Relaxed structures from a DFT study of CH2 adsorbed on Al-terminated Ni2Al3(10-11)

They can include metastable forms and reference structures, such as a clean host or a free molecule. Learned potentials proposed many of the starting structures, and made any amorphous part.

A slab (Al60CH2Ni30), relaxed in rev-vdW-DF2 with the first 50 atoms held:
93
Lattice="11.7163 0 0 -5.5533 10.3166 0 0 0 25" pbc="T T F"
Al 5.361 1.13 6
Al 1.908 3.193 6
Al -1.546 5.256 6
Al 6.716 7.32 6
Al 3.262 9.383 6
Al 2.685 0.572 6.107
Al 8.154 1.882 6.054
Al -0.769 2.635 6.107
Al 4.7 3.946 6.054
Al 7.493 4.698 6.107
Al 1.246 6.009 6.054
Al 4.039 6.762 6.107
Al -2.208 8.072 6.054
Al 0.585 8.825 6.107
Al 6.055 10.136 6.054
Ni 9.837 0.777 7.418
Ni 6.383 2.841 7.418
Ni 2.929 4.904 7.418
Ni -0.524 6.967 7.418
Ni -3.978 9.031 7.418
Ni 7.162 0.221 7.528
Ni 3.708 2.284 7.528
Ni 0.254 4.348 7.528
Ni -3.2 6.411 7.528
Ni 5.063 8.474 7.528
Al 2.598 0.427 8.839
Al -0.856 2.49 8.839
Al 7.407 4.553 8.839
Al 3.953 6.617 8.839
Al 0.499 8.68 8.839
Al 5.391 1.179 8.892
Al 8.184 1.932 8.946
Al 1.937 3.243 8.892
Al 4.73 3.995 8.946
Al -1.517 5.306 8.892
Al 1.276 6.059 8.946
Al 6.746 7.369 8.892
Al -2.178 8.122 8.946
Al 3.292 9.433 8.892
Al 6.085 10.185 8.946
Ni 7.074 0.074 10.257
Ni 3.62 2.138 10.257
Ni 0.166 4.201 10.257
Ni -3.287 6.264 10.257
Ni 4.975 8.328 10.257
Ni 0.945 1.582 10.366
Ni 9.207 3.645 10.366
Ni 5.753 5.708 10.366
Ni 2.299 7.771 10.366
Ni -1.155 9.835 10.366
Al 8.115 1.802 11.645
Al 4.631 3.866 11.65
Al 1.205 5.915 11.644
Al -2.264 7.994 11.623
Al 5.991 10.047 11.628
Al 2.607 0.433 11.683
Al 7.425 4.565 11.717
Al -1.497 5.365 11.744
Al 3.966 6.631 11.726
Al 0.516 8.711 11.691
Al 5.418 1.226 11.765
Al -0.821 2.557 11.778
Al 6.765 7.399 11.764
Al 3.309 9.472 11.767
Al 1.944 3.259 11.855
Ni 0.835 1.378 13.128
Ni 5.651 5.509 13.208
Ni -0.476 7.097 13.199
Ni 2.192 7.599 13.184
Ni -3.93 9.088 13.238
Ni -1.271 9.654 13.185
Ni 9.88 0.844 13.263
Ni 6.425 2.928 13.271
Ni 9.121 3.44 13.259
Ni 2.948 4.975 13.312
Al 2.698 0.637 14.404
Al 7.966 1.58 14.416
Al 4.512 3.666 14.43
Al -1.489 5.232 14.426
Al 1.073 5.81 14.422
Al -2.381 7.761 14.385
Al 0.635 8.917 14.439
Al 5.929 9.886 14.407
Al 5.321 1.119 14.468
Al 7.563 4.771 14.472
Al 4.058 6.788 14.484
Al 6.684 7.302 14.466
Al 3.282 9.341 14.463
Al -0.8 2.528 14.652
Al 1.842 3.16 14.677
C 0.471 2.879 16.137
H 0.704 1.954 16.701
H 0.257 3.705 16.829

A slab (Al60CH2Ni30), relaxed in rev-vdW-DF2 with the first 50 atoms held:
93
Lattice="11.7163 0 0 -5.5533 10.3166 0 0 0 25" pbc="T T F"
Al 5.361 1.13 6
Al 1.908 3.193 6
Al -1.546 5.256 6
Al 6.716 7.32 6
Al 3.262 9.383 6
Al 2.685 0.572 6.107
Al 8.154 1.882 6.054
Al -0.769 2.635 6.107
Al 4.7 3.946 6.054
Al 7.493 4.698 6.107
Al 1.246 6.009 6.054
Al 4.039 6.762 6.107
Al -2.208 8.072 6.054
Al 0.585 8.825 6.107
Al 6.055 10.136 6.054
Ni 9.837 0.777 7.418
Ni 6.383 2.841 7.418
Ni 2.929 4.904 7.418
Ni -0.524 6.967 7.418
Ni -3.978 9.031 7.418
Ni 7.162 0.221 7.528
Ni 3.708 2.284 7.528
Ni 0.254 4.348 7.528
Ni -3.2 6.411 7.528
Ni 5.063 8.474 7.528
Al 2.598 0.427 8.839
Al -0.856 2.49 8.839
Al 7.407 4.553 8.839
Al 3.953 6.617 8.839
Al 0.499 8.68 8.839
Al 5.391 1.179 8.892
Al 8.184 1.932 8.946
Al 1.937 3.243 8.892
Al 4.73 3.995 8.946
Al -1.517 5.306 8.892
Al 1.276 6.059 8.946
Al 6.746 7.369 8.892
Al -2.178 8.122 8.946
Al 3.292 9.433 8.892
Al 6.085 10.185 8.946
Ni 7.074 0.074 10.257
Ni 3.62 2.138 10.257
Ni 0.166 4.201 10.257
Ni -3.287 6.264 10.257
Ni 4.975 8.328 10.257
Ni 0.945 1.582 10.366
Ni 9.207 3.645 10.366
Ni 5.753 5.708 10.366
Ni 2.299 7.771 10.366
Ni -1.155 9.835 10.366
Al 8.105 1.815 11.639
Al 1.217 5.927 11.646
Al 5.998 10.071 11.638
Al 2.619 0.475 11.731
Al 5.438 1.214 11.724
Al -0.86 2.508 11.714
Al 4.637 3.836 11.709
Al 3.955 6.631 11.707
Al 6.76 7.436 11.723
Al -2.256 7.979 11.656
Al 0.51 8.685 11.7
Al 1.952 3.293 11.775
Al 7.459 4.614 11.78
Al -1.469 5.338 11.771
Al 3.311 9.477 11.781
Ni 5.672 5.548 13.113
Ni 0.835 1.399 13.214
Ni 6.402 2.924 13.17
Ni 2.18 7.576 13.237
Ni -3.927 9.107 13.233
Ni -1.267 9.667 13.18
Ni 9.884 0.876 13.291
Ni 9.067 3.455 13.285
Ni 3.034 4.972 13.325
Ni -0.46 7.051 13.278
Al 5.199 1.246 14.378
Al 7.894 1.565 14.377
Al -0.648 2.814 14.425
Al 1.032 5.601 14.38
Al 4.141 6.855 14.429
Al 6.814 7.23 14.375
Al 0.635 8.987 14.421
Al 5.882 9.807 14.393
Al 2.66 0.528 14.533
Al 2.103 3.092 14.462
Al -1.696 5.307 14.46
Al -2.319 7.884 14.467
Al 3.256 9.366 14.489
Al 4.756 3.945 14.79
Al 7.374 4.565 14.76
C 6.073 4.272 16.277
H 6.267 3.393 16.914
H 5.909 5.158 16.913

A slab (Al60CH2Ni30), relaxed in rev-vdW-DF2 with the first 50 atoms held:
93
Lattice="11.7163 0 0 -5.5533 10.3166 0 0 0 25" pbc="T T F"
Al 5.361 1.13 6
Al 1.908 3.193 6
Al -1.546 5.256 6
Al 6.716 7.32 6
Al 3.262 9.383 6
Al 2.685 0.572 6.107
Al 8.154 1.882 6.054
Al -0.769 2.635 6.107
Al 4.7 3.946 6.054
Al 7.493 4.698 6.107
Al 1.246 6.009 6.054
Al 4.039 6.762 6.107
Al -2.208 8.072 6.054
Al 0.585 8.825 6.107
Al 6.055 10.136 6.054
Ni 9.837 0.777 7.418
Ni 6.383 2.841 7.418
Ni 2.929 4.904 7.418
Ni -0.524 6.967 7.418
Ni -3.978 9.031 7.418
Ni 7.162 0.221 7.528
Ni 3.708 2.284 7.528
Ni 0.254 4.348 7.528
Ni -3.2 6.411 7.528
Ni 5.063 8.474 7.528
Al 2.598 0.427 8.839
Al -0.856 2.49 8.839
Al 7.407 4.553 8.839
Al 3.953 6.617 8.839
Al 0.499 8.68 8.839
Al 5.391 1.179 8.892
Al 8.184 1.932 8.946
Al 1.937 3.243 8.892
Al 4.73 3.995 8.946
Al -1.517 5.306 8.892
Al 1.276 6.059 8.946
Al 6.746 7.369 8.892
Al -2.178 8.122 8.946
Al 3.292 9.433 8.892
Al 6.085 10.185 8.946
Ni 7.074 0.074 10.257
Ni 3.62 2.138 10.257
Ni 0.166 4.201 10.257
Ni -3.287 6.264 10.257
Ni 4.975 8.328 10.257
Ni 0.945 1.582 10.366
Ni 9.207 3.645 10.366
Ni 5.753 5.708 10.366
Ni 2.299 7.771 10.366
Ni -1.155 9.835 10.366
Al 8.122 1.794 11.637
Al -2.263 7.986 11.646
Al 6.011 10.06 11.642
Al 5.434 1.219 11.739
Al -0.835 2.516 11.733
Al 1.952 3.321 11.715
Al 4.644 3.848 11.674
Al 7.435 4.587 11.722
Al -1.477 5.353 11.741
Al 1.194 5.936 11.668
Al 3.95 6.629 11.71
Al 6.765 7.414 11.745
Al 0.514 8.69 11.703
Al 2.629 0.493 11.767
Al 3.319 9.466 11.788
Ni 5.674 5.558 13.135
Ni -1.259 9.662 13.149
Ni 0.836 1.385 13.243
Ni 6.425 2.926 13.24
Ni 9.102 3.449 13.199
Ni -3.932 9.072 13.235
Ni 9.887 0.865 13.313
Ni 2.984 4.979 13.301
Ni -0.463 7.051 13.253
Ni 2.179 7.573 13.266
Al 2.293 2.937 14.305
Al 5.148 1.232 14.405
Al 7.915 1.567 14.402
Al -1.64 5.293 14.4
Al 6.792 7.243 14.45
Al 0.605 8.967 14.446
Al 5.884 9.798 14.413
Al -0.684 2.736 14.473
Al 4.702 3.898 14.547
Al 7.504 4.679 14.526
Al 1.06 5.671 14.466
Al 4.128 6.847 14.461
Al -2.289 7.875 14.467
Al 3.239 9.362 14.507
Al 2.631 0.397 14.627
C -0.066 4.342 15.644
H 0.693 3.926 16.334
H -0.806 4.777 16.366
